Simulation summary

According to DFT-r2SCAN, a neutral vacancy on the zinc sublattice in Pt₃Cu₂Zn [Cmmm] has a vacancy-induced Δμ_tot of 0.00 μB.
At the DFT-r2SCAN level, DyRuSi [P4/nmm] shows a volume of 19.0 A^3/atom.